First-principles data

MS2 gives LuCu4Al8 in I4/mmm, #139 a computed band gap of 0.00 eV.